Computed values

SrAuZn3 [No. 107] by r2SCAN meta-GGA -> bulk modulus B_0 64 GPa